Simulation summary

clean Si(100)-p(2×2) surface with asymmetric dimers, Si atom (in Cl2HSi; bonded to H and 2 Cl, and to Si of the surface) of reacted SiHCl3 (split into Cl2HSi (on Si) and Cl (on Si)), adsorbate coverage of 0.85 per nm²; r2SCAN ΔSCF on r2SCAN+rVV10 geometries (remark: its lab check passed, but had no case like this; other products may be lower); core-level Si 2p3/2 binding energy (from the vacuum level of the adsorbate-free surface, calibrated to one measured line) 106.77 eV; core-level Si 2p3/2 binding-energy shift (relative to the substrate's own line) 2.52 eV; initial-state part of the Si 2p3/2 shift (relative to the substrate's own line) 1.51 eV; final-state (screening) part of the Si 2p3/2 shift (relative to the substrate's own line) 1.01 eV